With LAK on r2SCAN geometries, we obtain for an O atom (bonded to 3 Ga at 1.89 to 2.01 Å) in amorphous In-Ga oxide (In:Ga = 2:1) (defect-free, quenched sample 8) (remark: such values missed their lab check; a learned potential made the glass) a C_Q(¹⁷O) of 5.13 MHz.
Calculations on an O atom (bonded to 1 In, 2 Ga and 1 Zn; 2.92 Å from the defect) at an O vacancy holding two H (charge +2; as one H on metal and a hydroxyl; the missing O was bonded to 1 In, 1 Ga and 1 Zn; nearest metals Zn at 1.9 Å, Ga at 2.1 Å, In at 2.9 Å, Ga at 3.3 Å and Ga at 3.3 Å) in amorphous mixed oxide of indium, gallium and zinc in the atomic proportions 1:2:1 with LAK on r2SCAN geometries (remark: such values missed their lab check; a learned potential made the glass; the sign means little, as η is near 1) yield a C_Q(¹⁷O) of 2.48 MHz.
With HSE06 on r2SCAN geometries, we obtain for an O atom (bonded to 4 In; 3.88 Å from the defect) at an O vacancy holding two H (charge 0; as two H on metals; the missing O was bonded to 3 In; nearest metals In at 1.8 Å, In at 2.2 Å, In at 2.3 Å, In at 3.1 Å and In at 3.3 Å) in amorphous In-Zn oxide (In:Zn = 5:1) (remark: such values missed their lab check; a learned potential made the glass; includes a lasting rearrangement of the glass) a C_Q(¹⁷O) of 2.64 MHz.
With DFT-r2SCAN, we obtain for an O atom (bonded to 2 In and 2 Zn; 3.80 Å from the defect) at interstitial H (charge -1; as H on metal; nearest metals Zn at 1.6 Å, Zn at 1.7 Å, Ga at 2.5 Å, Zn at 2.5 Å and Ga at 3.0 Å) in amorphous mixed oxide of indium, gallium and zinc in the atomic proportions 2:1:3 (remark: such values missed their lab check; a learned potential made the glass; usually not the lowest form at this charge) a C_Q(¹⁷O) of -2.06 MHz and a quadrupolar asymmetry of 0.80.